Crystal, Symmetry, Functional, Remark, ΔE_mix vs. R-3c LaFeO3 and R-3c BiFeO3 [meV atom⁻¹]
BiFe2LaO6, "R32, no. 155", DFT-PBEsol, doubtful: the cell and its end members may not have kept one structure, -2.079